DFT results

* Co7SnB16O32 (C2): r2SCAN+U VB1–VB2 splitting at the VBM 1.88 eV, smallest separation ΔE_min to the next band for near-edge hole states 1.76 eV, splitting between the spin-up and spin-down valence band maxima 0.00 eV
* alpha-MoO3 (Pnma): G0W0 from r2SCAN, before the exciton calculated QP gap E_g (G₀W₀, no e–h interaction) 3.68 eV
* Fe32O35 (P1): r2SCAN+U density 5.55 g/cm3, energy above the lowest-energy combination of other phases 47 meV/atom
* Sn₁₁AuBa₄O₁₆ (P1): DFT-r2SCAN density 6.08 g/cm3, energy above the lowest-energy combination of other phases 162 meV/atom, cohesive energy per atom 4.64 eV atom⁻¹, density of states at the Fermi level 0.15 per eV per atom